According to GGA-PBEsol, Ba4PI4Br (C2/m) (+0.8% equibiaxial strain in (100)) has a total energy per atom referenced to zero strain of 0.718 meV atom⁻¹ and a mean in-plane stress (negative in compression) of 0.316 GPa.
According to HSE, Nb3W (Pm-3n) (+2.25% shear strain between [001] and [110]) has a lowest zone-center optical phonon frequency (negative if imaginary) of 83.20 cm⁻¹.
According to rVV10, Ti3Se2 (I4/mmm) (keeping the Hf3Se2 lattice) (remark: without LO-TO splitting) has a highest phonon wavenumber at q = 0 (without LO–TO splitting) of 314 cm⁻¹.
At the r²SCAN+D3(BJ) level, 3R-TaSe2 (R3m) (+3% shear strain between [1-100] and [11-20]) shows a density of states within about 0.2 eV of the Fermi energy of 0.758 states/eV per atom, an average vF of 2.753 10⁵ m/s, a total energy per atom referenced to zero strain of 3.663 meV atom⁻¹ and a tangential stress of 1.743 GPa.
According to r²SCAN, Ti3Mo2Ni (P4/mmm) has a heat of formation of -0.18 eV per atom.
According to r²SCAN, AlInGaBAs4 (Pm) has a calculated direct band gap of 0.625 eV.
According to GGA-PBEsol, Sr2K2NiO2Te2 (I4/mmm) (remark: not the ground state) has a density of states within about 0.2 eV of the Fermi energy of 0.417 states/eV per atom, a spin polarisation near the Fermi level of -78.47 %, an arithmetic mean of the Voigt and Reuss shear moduli of 22.82 GPa, an E_VRH of 59.29 GPa, an elastic tensor component C11 of 72.33 GPa and an elastic tensor component C12 of 50.50 GPa.
At the GGA-PBEsol level, Ba2AgAs (R3m) shows a heat of formation of -0.63 eV per atom.
According to DFT-LDA, Rb2ZrCl6 (R-3) (+1.2% equibiaxial strain in (11-20)) has a calculated direct band gap of 3.380 eV.
At the r²SCAN+D3(BJ)-ATM level, Rb2MgGeO4 (I-4) shows a heat of formation of -2.22 eV per atom.
According to SevenNet-l3i5 (machine-learned potential), HfCoGe2Si2 (R3m) (remark: without LO-TO splitting) has a highest phonon wavenumber at q = 0 (without LO–TO splitting) of 409 cm⁻¹.
According to PET-OMat-S (machine-learned potential), Ni7PdSi4 (I-42m) has a volume of 12.9 Å^3/atom.
According to GGA-PBEsol, Lu2CuAu (Fm-3m) has a volume of 19.9 Å^3/atom.
At the PET-OMat-S (machine-learned potential) level, VW2NbSi4 (Pmm2) (remark: doubtful: it relaxed to a cell whose proportions differ from the given one's by over 8%) shows a heat of formation of -0.17 eV per atom.
According to r²SCAN, KRbAsOF5 (Imm2) has an electron effective mass of 0.80 mₑ.
At the r²SCAN level, NaRa2O6Br (Fm-3m) (-1.5% biaxial strain in the (001) plane) shows a volume of 14.4 Å^3/atom.